Formula & Symmetry & System & Theory & Remark & Work function [eV] \\
\hline
GaAgSc$_{2}$ & P4/mmm & (110) surface plane, 9.3 Å film & SOGGA & - & 3.75 \\
AlAu$_{8}$ & I4/mmm & (101) surface plane, 14.4 Å film & BEEF-vdW & - & 5.12 \\
PdPt$_{4}$Ru & P4/mmm & (110) surface plane, 3.9 Å film & r2SCAN+D3(BJ) & - & 5.58 \\
Au5Cu & Amm2 & (010) surface, 5.7 Å film & HSE & doubtful & 5.13 \\
HfPt7 & I4/mmm & (100) surface, 3.9 Å film & r2SCAN+SOC & - & 5.29 \\
TaNi5 & C2/m & (110) surface, 12.8 Å film & GGA-PBEsol & - & 4.90 \\
SnInY$_{4}$C$_{2}$ & P$\bar{6}$m2 & (11$\bar{2}$0) surface plane, 8.9 Å film & HSE & - & 2.66 \\
TiHf$_{3}$Se$_{8}$ & - & neutral Se-site vacancy (site 2 of 4) in a sheet, 36-atom cell & WC & - & 4.99 \\
Ti2NbGe6 & C222 & (001) surface, 13.5 Å film & vdW-DF2 & - & 4.11 \\
Hf2VN3 & P-3m1 & (10-10) surface, 8.1 Å film & r²SCAN & doubtful & 3.67 \\
Ga$_{5}$NiSc$_{6}$ & Cmmm & (010) surface plane, 20.8 Å film & GGA-PBEsol & doubtful: the result may have an error that comes from the set-up or the analysis & 3.87 \\
Co$_{3}$FeGe & Cmcm & (001) surface plane, 4.0 Å film & optB88-vdW & - & 4.61 \\
Zn$_{3}$Zr$_{2}$Hf & P4/mmm & (110) surface plane, 9.3 Å film & r2SCAN+SOC & - & 4.16 \\
AgNiLaSi$_{2}$ & P4/nmm & (100) surface plane, 6.3 Å film & r²SCAN & - & 3.87 \\
WTa$_{2}$ & P$\bar{3}$m1 & (11$\bar{2}$0) surface plane, 9.1 Å film & HISS & - & 4.96 \\
Al$_{4}$Pd$_{5}$Ta & P4/mmm & (110) surface plane, 4.2 Å film & r²SCAN & doubtful & 4.58 \\